Computed values

DFT-PBE predicts that Al replacing Si (next to 5 Si and 5 W) in orthorhombic W$_{3}$TaSi$_{8}$ (Fmmm) (site fraction 1/16) has an a of 6.483 Å, a lattice parameter b of 6.497 Å, a unit-cell edge length c of 15.98 Å, a ⟨d⟩ from the doped site to its 10 NNs of 2.665 Å and a relative variation of the volume per atom of 0.715 %.

DFT-PBEsol predicts that a (001) film of AlAu$_{2}$ (≈9 Å thick, Au → Hg substitution at the outermost Au sites) has a work function of 4.62 eV.

PET-OMat-S+D3(BJ) (machine-learned potential) gives the neutral Bi vacancy (next to 6 S) in monoclinic ordered BiSbS$_{1.5}$Te$_{1.5}$ (Cm) (30-atom supercell, referenced to the pure elements) a formation energy of 2.33 eV.

DFT-PBE predicts that a (0001) film of La (lanthanum) (≈9-Å-thick layer) has an a of 3.787 Å, an avg. NN distance r$_{NN}$ of 3.704 Å and a vertical distance between the top and bottom atoms of 5.980 Å.

DFT-PBEsol predicts that a neutral Zr-on-Hf antisite (site 2 of 2) in Hf3ZrO8 (I-42m) (24-atom cell, from the pure elements) (remark: doubtful) has a formation energy of 0.30 eV.

DFT-PBEsol predicts that ZnCdRh4O8 (F-43m) (remark: doubtful) has a hole effective mass (harmonic mean over directions) of 2.106 m_e.

optB88-vdW gives a sheet of monoclinic SnTiS$_{2}$Se$_{2}$ (Pm) (1L nanosheet) a DOS at the Fermi level of 0.203 states/eV per atom.

DFT (LDA) gives the neutral Ti self-interstitial in trigonal ordered Zr$_{0.5}$Ti$_{0.5}$Br$_{1.5}$Cl$_{1.5}$ (P31m) (24-atom supercell, referenced to the pure elements) (remark: doubtful: it includes the strain energy of another functional's geometry) a formation energy of 1.00 eV.